Computed values

We ran WC on rutile TiO2(001) (space group P4_2/mnm, No. 136) (film 5.9 angstroms in thickness) and found that its theoretical E_gap is 2.61 eV. Measurements on bulk TiO2 (rutile, P42/mnm) find a band gap of 3.0 eV.